ordered In0.5Ga0.5P in R-3m, No. 166, neutral P vacancy (V_{P}) (next to 1 P), 32-atom supercell, elemental reference states / PET-OMat-S (machine-learned potential) / E_f: 1.37 eV
BaCrO4 in Cmcm, (001) surface, 4.0 Å film / DFT (r2SCAN) / electron affinity (EA): 3.95 eV
YZrBi in I4/mmm, No. 139, Sb on the Bi site (Sb_{Bi}), 1 in every 10 substituted / DFT (r2SCAN) / unit cell dimension a: 4.328 Å / lattice constant c: 16.94 Å / doped-site bond distance d_avg, averaged over the 9 nearest neighbours: 3.107 Å / volume change per atom: -0.449 %
Sn3Pt2S10 in C2/m, No. 12, Br on the S site (Br_{S}) (site 1 of 5), 1 in every 30 substituted / r2SCAN+D3(BJ) / energy of substitution: 0.53 eV
VMnNi14 in P4/mmm, No. 123, neutral antisite vanadium on the Ni sublattice (site 5 of 5), 32-atom supercell, elemental reference states / r2SCAN+rVV10 (remark: doubtful: it includes the strain energy of another functional's geometry) / E_f: -0.23 eV
In3AlP3As in Pmm2, No. 25, neutral antisite P on the Al sublattice (P_{Al}), 32-atom supercell, elemental reference states / DFT-PBEsol / E_f: 2.66 eV
ScZr2Ni2 in P4/mbm, (100) surface, 3.6 Å film / DFT (LDA) / WF: 3.65 eV
La3NiAlS7 in P63, Bi substituting for Ni, 1 in 4 / r2SCAN+rVV10 (remark: not the ground state) / net spin magnetic moment per cell: 5 μB / highest spin moment of any atom: 1.411 μB